Computed values

Crystal, Case, Method, Remark, "lg θ_eq for molecular adsorption at 400 °C, with no reactions considered"
"methylated a-SiO₂ representing SiOCH, with surface densities of 2.8 nm⁻² for Si-CH₃ and 1.4 nm⁻² for OH", "MoO2Cl2 adsorbed on a full inhibitor layer of trimethoxy(propyl)silane (bound by Si(nPr)(OMe)3 + H* → SiC5H13O2* + CH4O; 0.7 per nm²), cell footprint 1.45 nm², gas pressure set to 10 Pa", transition-state theory on rev-vdW-DF2//r2SCAN+rVV10, not checked against measurements; one patch of a glass that a learned potential made; the slab may have a lower form; with estimated vibrations, -11.0